gas-phase ligand exchange between GeCl$_4$ and BBr$_3$ to form GeBrCl$_3$ and BBr$_2$Cl / ωB97X-D3(BJ) / interatomic distance R(Ge-Br) of the newly created bond in the first product 2.26 Å / Ge-Br Mayer BO (bond formed, product 1) 1.11 / Hirshfeld charge of Ge in the first product 0.40 e / r(B–Cl) for the bond formed in the second product 1.73 Å / B–Cl Mayer bond order in the second product (new bond) 1.36 / net charge on B in the second product from Hirshfeld population analysis 0.11 e